Simulation summary

crystal	symmetry	case	method	remark	formation energy [eV]	measured
galena (PbS)	Fm-3m	neutral Pb vacancy, 32-atom cell, S-rich	SevenNet-0 (machine-learned potential)	-	0.45	-
Hg6Se5Te	P3m1, trigonal	Vac_{Hg}[0] (site 3 of 6), relative to the pure elements, supercell of 36 atoms	DFT-PBE	-	1.82	-
ordered ZnGa1.5Al0.5O4	R-3m, rhombohedral	Vac_{Zn}[0], relative to the pure elements, supercell of 28 atoms	DFT-PBEsol	-	6.48	-
GeSi2N4	Cc, monoclinic	Vac_{Si}[0] (site 1 of 2), relative to the pure elements, supercell of 28 atoms	DFT-r2SCAN	doubtful: it includes the strain energy of another functional's geometry	10.22	-
Te	Pm-3m, cubic	Vac_{Te}[0], relative to the pure elements, supercell of 32 atoms	SevenNet-0 (machine-learned potential)	-	0.17	Te (P3121): vacancy formation energy 0.8 eV (single crystal, approximate, from quenched-in acceptor concentration attributed to vacancies, quenching)
Cd2HgZnS4	P3m1	neutral Cd-on-Zn antisite, 32-atom cell, from the pure elements	RPBE	-	0.14	-
Hf3S4Se2	P-3m1	neutral Se-on-S antisite (site 1 of 2), 36-atom cell, from the pure elements	DFT-PBE	doubtful: it includes the strain energy of another functional's geometry	0.39	-
ordered Mg0.25Zn0.75O	P3m1, trigonal	Vac_{Zn}[0] (site 1 of 3), relative to the pure elements, supercell of 32 atoms	DFT-PBEsol	-	5.61	-
ordered Ge0.25Si0.75O2	Cmmm, orthorhombic	Vac_{O}[0] (site 2 of 3), relative to the pure elements, supercell of 24 atoms	DFT (LDA)	doubtful: it includes the strain energy of another functional's geometry	7.05	-
MgZn2O3	P21	neutral O interstitial, 24-atom cell, from the pure elements	SCAN	doubtful: it includes the strain energy of another functional's geometry	1.55	-
wurtzite Si0.5Ge0.5	P63mc, hexagonal	Si_{Ge}[0], silicon-rich, 36 atoms/cell	SevenNet-l3i5 (machine-learned potential)	-	0.04	-
CsCl-type ScCu	-	Vac_{Sc}[0], copper-rich, 32 atoms/cell	DFT-PBE	-	1.77	-